monoclinic ZrMgLa<sub>2</sub>S<sub>6</sub> in P2<sub>1</sub>/c; r2SCAN+rVV10; shear modulus: 36 GPa; Young's modulus: 94 GPa
rhombohedral In<sub>11</sub>AuRb<sub>6</sub>Cs<sub>2</sub> in R-3c; r2SCAN; shear modulus: 8 GPa; Young's modulus: 20 GPa
monoclinic FeW<sub>4</sub>B<sub>4</sub> in C2/m; r2SCAN; shear modulus: 203 GPa; Young's modulus: 508 GPa
tetragonal GaZn<sub>2</sub>Cu<sub>3</sub> in P4/mmm; PBEsol; shear modulus: 30 GPa; Young's modulus: 84 GPa